Within DFT-r2SCAN, HfMgTeO₆ [P3̄1c, no. 163] is found to have a heat of formation of -2.35 eV per atom.

AuIr₂Ti₃ [P4/mmm, no. 123] was studied in DFT-r2SCAN, where its heat of formation equals -0.77 eV per atom.

Within DFT-r2SCAN, ZrPd2Ag [Pmmn] is found to have a heat of formation of -0.56 eV per atom.

Within DFT-r2SCAN, Ga₇Mg₂ [P3̄1m, no. 162] is found to have a heat of formation of 0.02 eV per atom.

BiAc₂LiS₅ [Cmc2₁, no. 36] was studied in DFT-r2SCAN, where its heat of formation equals -1.78 eV per atom.

Within r²SCAN+rVV10, MgTlNaBr₄ [P2₁/m, no. 11] is found to have a heat of formation of -1.46 eV per atom.

Within DFT-r2SCAN, CuIrCo₂Sc₄ [R3̄m, no. 166] is found to have a heat of formation of -0.51 eV per atom.

In₂Ag₁₅La₂ [R3̄m, no. 166] was studied in DFT-r2SCAN, where its heat of formation equals -0.13 eV per atom.

Li₃MnFe₂B₃O₉ [P1, no. 1] was studied in r²SCAN+U, where its heat of formation equals -2.30 eV per atom.

LaZnAl [Pnma] was studied in DFT-r2SCAN, where its heat of formation equals -0.48 eV per atom.

Within DFT-r2SCAN, Pt₆Rh₂Mo [P4₂/mnm, no. 136] is found to have a heat of formation of -0.22 eV per atom.

Cs2K2TiO4 [I-42m] was studied in r²SCAN+rVV10, where its heat of formation equals -2.22 eV per atom.

Within r²SCAN+U, ZnMnO₅P [C2/c, no. 15] is found to have a heat of formation of -2.19 eV per atom.

Within r²SCAN+U, green phase CuSm₂BaO₅ is found to have a heat of formation of -3.00 eV per atom.

Rb2LiRh3F12 [R-3m] was studied in DFT-r2SCAN, where its heat of formation equals -2.27 eV per atom.

Mo₂W₂Nb₃ [R3̄m, no. 166] was studied in DFT-r2SCAN, where its heat of formation equals -0.09 eV per atom.

Within DFT-r2SCAN, Nb4Pt5Sn5 [I-4] is found to have a heat of formation of -0.61 eV per atom.

Al₅PdSc₆ [Cmmm, no. 65] was studied in DFT-r2SCAN, where its heat of formation equals -0.52 eV per atom.

Pd₄Ni [R3̄m, no. 166] was studied in DFT-r2SCAN, where its heat of formation equals -0.01 eV per atom.

Within DFT-r2SCAN, Pu2Rh3Al [R-3m] is found to have a heat of formation of -0.84 eV per atom.

Within DFT-r2SCAN, LaAuOS [P21] is found to have a heat of formation of -2.12 eV per atom.

Within DFT-r2SCAN, RhW₄Nb₅ [P4/mmm, no. 123] is found to have a heat of formation of -0.11 eV per atom.

Cr₂BaSe₄ [Pmmn, no. 59] was studied in r²SCAN+rVV10, where its heat of formation equals -1.29 eV per atom.

Ni₄Ca₃Si₄ [I4̄3m, no. 217] was studied in DFT-r2SCAN, where its heat of formation equals -0.61 eV per atom.